A-type lanthana, Al_La, charge -1, spin 1/2, about Cs symmetry, nucleus: La with 7 O at 2.37 to 2.83 Å, 3.9 Å from the atom with the most spin; r2SCAN on HSE06 geometries (remark: hardly checked against measurements for such a metal; the cell is far too small for this state; the orbital term is left out, and may be large; the isotropic part lacks core polarization); ¹³⁹La isotropic hyperfine coupling constant: -9.37 MHz; ¹³⁹La dipolar hyperfine term A_dip (A∥ = A_iso + 2A_dip): 3.43 MHz
HfZrO4 (Pc), La on Hf's site, polar orthorhombic phase, Hf and Zr in alternate (001) planes, charge 0, spin 1/2, about C1 symmetry, nucleus: La with 8 O at 2.22 to 3.03 Å, part of the defect, 4.7 Å from the atom with the most spin; PBEsol on HSE06 geometries (remark: a lower, rearranged state exists; the defect's images may have set the spin's place; the isotropic part lacks core polarization); ¹³⁹La isotropic hyperfine coupling constant: 27.8 MHz; ¹³⁹La dipolar hyperfine term A_dip (A∥ = A_iso + 2A_dip): 23.3 MHz